- Pd$_2$YSi$_2$ [I4/mmm]: r2SCAN Allen-Dynes logarithmic average frequency ω$_{ln}$ calculated with the r2SCAN functional 16.9 meV, London magnetic penetration depth of the defect-free crystal 42 nm, coherence length ξ of the defect-free superconductor calculated with the r2SCAN functional 3467 nm, electron–phonon coupling constant times mean square phonon energy in r2SCAN 205 meV²
- cubic perovskite BaNbO3 [Pm-3m]: r2SCAN Allen-Dynes logarithmic average frequency ω$_{ln}$ calculated with the r2SCAN functional 38.1 meV, electron–phonon coupling constant times mean square phonon energy in r2SCAN 474 meV²
- Bi$_2$AgLa [P4/nmm]: r2SCAN Allen-Dynes logarithmic average frequency ω$_{ln}$ calculated with the r2SCAN functional 7.9 meV, r2SCAN London penetration depth λ$_L$ in the clean limit 54 nm, coherence length ξ of the defect-free superconductor calculated with the r2SCAN functional 3250 nm, twice the first moment of the Eliashberg function α²F(ω) 39 meV²
- Be$_2$CuPt [I4/mmm]: r2SCAN Allen-Dynes logarithmic average frequency ω$_{ln}$ calculated with the r2SCAN functional 14.7 meV, r2SCAN London penetration depth λ$_L$ in the clean limit 33 nm, coherence length ξ of the defect-free superconductor calculated with the r2SCAN functional 457 nm, spread of SC gap Δ(k) over the FS, r2SCAN 46 %, electron–phonon coupling constant times mean square phonon energy in r2SCAN 412 meV²
- Pd$_3$Li$_2$H$_3$ [I4/mmm]: r2SCAN Allen-Dynes logarithmic average frequency ω$_{ln}$ calculated with the r2SCAN functional 46.3 meV, r2SCAN London penetration depth λ$_L$ in the clean limit 45 nm, coherence length ξ of the defect-free superconductor calculated with the r2SCAN functional 319 nm, spread of SC gap Δ(k) over the FS, r2SCAN 132 %, electron–phonon coupling constant times mean square phonon energy in r2SCAN 2153 meV², superconducting thermodynamic critical field B$_c$ at T = 0 K 18 mT
- La5AcIn2 [I4/mmm]: r2SCAN Allen-Dynes logarithmic average frequency ω$_{ln}$ calculated with the r2SCAN functional 6.0 meV, r2SCAN London penetration depth λ$_L$ in the clean limit 101 nm, coherence length ξ of the defect-free superconductor calculated with the r2SCAN functional 6 nm, spread of SC gap Δ(k) over the FS, r2SCAN 18 %, electron–phonon coupling constant times mean square phonon energy in r2SCAN 123 meV²
- TlLi [Pm$\bar{3}$m]: r2SCAN Allen-Dynes logarithmic average frequency ω$_{ln}$ calculated with the r2SCAN functional 7.0 meV, r2SCAN London penetration depth λ$_L$ in the clean limit 30 nm, coherence length ξ of the defect-free superconductor calculated with the r2SCAN functional 343 nm, spread of SC gap Δ(k) over the FS, r2SCAN 22 %, electron–phonon coupling constant times mean square phonon energy in r2SCAN 148 meV², superconducting thermodynamic critical field B$_c$ at T = 0 K 24 mT
- Mg2IrH2 [Cmcm]: r2SCAN Allen-Dynes logarithmic average frequency ω$_{ln}$ calculated with the r2SCAN functional 24.9 meV, electron–phonon coupling constant times mean square phonon energy in r2SCAN 534 meV²
- Pb$_4$CuNi$_3$Zr$_4$ [P$\bar{4}$3m]: r2SCAN Allen-Dynes logarithmic average frequency ω$_{ln}$ calculated with the r2SCAN functional 17.7 meV, twice the first moment of the Eliashberg function α²F(ω) 74 meV²
- D019 InTi$_3$: r2SCAN Allen-Dynes logarithmic average frequency ω$_{ln}$ calculated with the r2SCAN functional 19.2 meV, electron–phonon coupling constant times mean square phonon energy in r2SCAN 150 meV²
- ordered ScSe$_{0.75}$S$_{0.25}$ [R$\bar{3}$m]: r2SCAN Allen-Dynes logarithmic average frequency ω$_{ln}$ calculated with the r2SCAN functional 14.6 meV, r2SCAN London penetration depth λ$_L$ in the clean limit 68 nm, coherence length ξ of the defect-free superconductor calculated with the r2SCAN functional 125 nm, spread of SC gap Δ(k) over the FS, r2SCAN 58 %, electron–phonon coupling constant times mean square phonon energy in r2SCAN 198 meV²
- La6YTh [Fm-3m]: r2SCAN Allen-Dynes logarithmic average frequency ω$_{ln}$ calculated with the r2SCAN functional 6.1 meV, r2SCAN London penetration depth λ$_L$ in the clean limit 108 nm, coherence length ξ of the defect-free superconductor calculated with the r2SCAN functional 6 nm, spread of SC gap Δ(k) over the FS, r2SCAN 19 %, electron–phonon coupling constant times mean square phonon energy in r2SCAN 113 meV²
- InTi$_2$N MAX phase: r2SCAN Allen-Dynes logarithmic average frequency ω$_{ln}$ calculated with the r2SCAN functional 27.7 meV, London magnetic penetration depth of the defect-free crystal 70 nm, coherence length ξ of the defect-free superconductor calculated with the r2SCAN functional 324 nm, spread of SC gap Δ(k) over the FS, r2SCAN 119 %, electron–phonon coupling constant times mean square phonon energy in r2SCAN 537 meV²
- ErNb4C5 [R-3m]: r2SCAN Allen-Dynes logarithmic average frequency ω$_{ln}$ calculated with the r2SCAN functional 23.9 meV, r2SCAN London penetration depth λ$_L$ in the clean limit 60 nm, coherence length ξ of the defect-free superconductor calculated with the r2SCAN functional 21 nm, spread of SC gap Δ(k) over the FS, r2SCAN 35 %, electron–phonon coupling constant times mean square phonon energy in r2SCAN 1345 meV², depairing current density J$_d$ of the defect-free crystal 132 MA/cm²
- Zn$_3$Ru [P6$_3$/mmc]: r2SCAN Allen-Dynes logarithmic average frequency ω$_{ln}$ calculated with the r2SCAN functional 11.3 meV, r2SCAN London penetration depth λ$_L$ in the clean limit 50 nm, coherence length ξ of the defect-free superconductor calculated with the r2SCAN functional 965 nm, twice the first moment of the Eliashberg function α²F(ω) 90 meV²
- TaNbC2 [R-3m]: r2SCAN Allen-Dynes logarithmic average frequency ω$_{ln}$ calculated with the r2SCAN functional 22.9 meV, r2SCAN London penetration depth λ$_L$ in the clean limit 38 nm, coherence length ξ of the defect-free superconductor calculated with the r2SCAN functional 45 nm, spread of SC gap Δ(k) over the FS, r2SCAN 28 %, electron–phonon coupling constant times mean square phonon energy in r2SCAN 1257 meV²
- fluorite-type RhH$_2$: r2SCAN Allen-Dynes logarithmic average frequency ω$_{ln}$ calculated with the r2SCAN functional 34.2 meV, r2SCAN London penetration depth λ$_L$ in the clean limit 40 nm, coherence length ξ of the defect-free superconductor calculated with the r2SCAN functional 2515 nm, electron–phonon coupling constant times mean square phonon energy in r2SCAN 1742 meV²
- YSnP2 [R-3m]: r2SCAN Allen-Dynes logarithmic average frequency ω$_{ln}$ calculated with the r2SCAN functional 19.2 meV, r2SCAN London penetration depth λ$_L$ in the clean limit 80 nm, coherence length ξ of the defect-free superconductor calculated with the r2SCAN functional 145 nm, spread of SC gap Δ(k) over the FS, r2SCAN 48 %, electron–phonon coupling constant times mean square phonon energy in r2SCAN 275 meV²
- AgTe$_2$ [Pa$\bar{3}$]: r2SCAN Allen-Dynes logarithmic average frequency ω$_{ln}$ calculated with the r2SCAN functional 6.9 meV, r2SCAN London penetration depth λ$_L$ in the clean limit 76 nm, coherence length ξ of the defect-free superconductor calculated with the r2SCAN functional 130 nm, spread of SC gap Δ(k) over the FS, r2SCAN 29 %, electron–phonon coupling constant times mean square phonon energy in r2SCAN 59 meV²
- IrRhY$_2$ [Fm$\bar{3}$m]: r2SCAN Allen-Dynes logarithmic average frequency ω$_{ln}$ calculated with the r2SCAN functional 12.3 meV, electron–phonon coupling constant times mean square phonon energy in r2SCAN 18 meV²
- rhombohedral CaC$_6$: r2SCAN Allen-Dynes logarithmic average frequency ω$_{ln}$ calculated with the r2SCAN functional 31.8 meV, r2SCAN London penetration depth λ$_L$ in the clean limit 44 nm, coherence length ξ of the defect-free superconductor calculated with the r2SCAN functional 47 nm, spread of SC gap Δ(k) over the FS, r2SCAN 62 %, electron–phonon coupling constant times mean square phonon energy in r2SCAN 4554 meV²
- rock-salt ZrN [Fm$\bar{3}$m]: r2SCAN Allen-Dynes logarithmic average frequency ω$_{ln}$ calculated with the r2SCAN functional 29.4 meV, r2SCAN London penetration depth λ$_L$ in the clean limit 30 nm, coherence length ξ of the defect-free superconductor calculated with the r2SCAN functional 56 nm, spread of SC gap Δ(k) over the FS, r2SCAN 46 %, electron–phonon coupling constant times mean square phonon energy in r2SCAN 1221 meV²
- Zr6RuPbSe [P-6]: r2SCAN Allen-Dynes logarithmic average frequency ω$_{ln}$ calculated with the r2SCAN functional 13.9 meV, r2SCAN London penetration depth λ$_L$ in the clean limit 73 nm, coherence length ξ of the defect-free superconductor calculated with the r2SCAN functional 119 nm, spread of SC gap Δ(k) over the FS, r2SCAN 38 %, electron–phonon coupling constant times mean square phonon energy in r2SCAN 155 meV²
- Ti$_3$Te [Pm$\bar{3}$m]: r2SCAN Allen-Dynes logarithmic average frequency ω$_{ln}$ calculated with the r2SCAN functional 4.3 meV, r2SCAN London penetration depth λ$_L$ in the clean limit 76 nm, coherence length ξ of the defect-free superconductor calculated with the r2SCAN functional 14 nm, spread of SC gap Δ(k) over the FS, r2SCAN 42 %, electron–phonon coupling constant times mean square phonon energy in r2SCAN 312 meV²
- LiN [Immm]: r2SCAN Allen-Dynes logarithmic average frequency ω$_{ln}$ calculated with the r2SCAN functional 36.3 meV, electron–phonon coupling constant times mean square phonon energy in r2SCAN 747 meV²
- CdI2-type RhTe$_2$: r2SCAN Allen-Dynes logarithmic average frequency ω$_{ln}$ calculated with the r2SCAN functional 8.6 meV, r2SCAN London penetration depth λ$_L$ in the clean limit 54 nm, coherence length ξ of the defect-free superconductor calculated with the r2SCAN functional 112 nm, spread of SC gap Δ(k) over the FS, r2SCAN 39 %, twice the first moment of the Eliashberg function α²F(ω) 133 meV²
- ReMo$_3$ [Fm$\bar{3}$m]: r2SCAN Allen-Dynes logarithmic average frequency ω$_{ln}$ calculated with the r2SCAN functional 18.8 meV, r2SCAN London penetration depth λ$_L$ in the clean limit 32 nm, coherence length ξ of the defect-free superconductor calculated with the r2SCAN functional 34 nm, spread of SC gap Δ(k) over the FS, r2SCAN 40 %, electron–phonon coupling constant times mean square phonon energy in r2SCAN 411 meV²
- PdYSi$_3$ [I4mm]: r2SCAN Allen-Dynes logarithmic average frequency ω$_{ln}$ calculated with the r2SCAN functional 14.1 meV, r2SCAN London penetration depth λ$_L$ in the clean limit 51 nm, coherence length ξ of the defect-free superconductor calculated with the r2SCAN functional 77 nm, spread of SC gap Δ(k) over the FS, r2SCAN 60 %, electron–phonon coupling constant times mean square phonon energy in r2SCAN 369 meV²
- ordered LiHg$_{0.5}$Cd$_{0.5}$ [Fm$\bar{3}$m]: r2SCAN Allen-Dynes logarithmic average frequency ω$_{ln}$ calculated with the r2SCAN functional 8.4 meV, r2SCAN London penetration depth λ$_L$ in the clean limit 31 nm, coherence length ξ of the defect-free superconductor calculated with the r2SCAN functional 874 nm, spread of SC gap Δ(k) over the FS, r2SCAN 19 %, electron–phonon coupling constant times mean square phonon energy in r2SCAN 173 meV²
- AlBe$_2$Pd$_2$Sc [Cmmm]: r2SCAN Allen-Dynes logarithmic average frequency ω$_{ln}$ calculated with the r2SCAN functional 20.7 meV, r2SCAN London penetration depth λ$_L$ in the clean limit 44 nm, coherence length ξ of the defect-free superconductor calculated with the r2SCAN functional 86 nm, spread of SC gap Δ(k) over the FS, r2SCAN 85 %, electron–phonon coupling constant times mean square phonon energy in r2SCAN 469 meV²
- LuRh3B2 [P6/mmm]: r2SCAN Allen-Dynes logarithmic average frequency ω$_{ln}$ calculated with the r2SCAN functional 10.2 meV, r2SCAN London penetration depth λ$_L$ in the clean limit 56 nm, coherence length ξ of the defect-free superconductor calculated with the r2SCAN functional 68 nm, spread of SC gap Δ(k) over the FS, r2SCAN 99 %, electron–phonon coupling constant times mean square phonon energy in r2SCAN 418 meV², superconducting thermodynamic critical field B$_c$ at T = 0 K 65 mT
- C15 Al$_2$Ca [Fd$\bar{3}$m]: r2SCAN Allen-Dynes logarithmic average frequency ω$_{ln}$ calculated with the r2SCAN functional 24.6 meV, electron–phonon coupling constant times mean square phonon energy in r2SCAN 234 meV², superconducting thermodynamic critical field B$_c$ at T = 0 K 0 mT